Simulation summary

## MgGa₃GeN₅ (space group #36), B substituting for Ge
r2SCAN, against HSE06's band edges results
B acceptor binding energy measured from the VBM: 0.20 eV
depth of the defect's deepest level from the nearer band edge: 0.20 eV